RaSc(BO3)F2 [P-62c] | r2SCAN meta-GGA | volume 13.7 Å³ per atom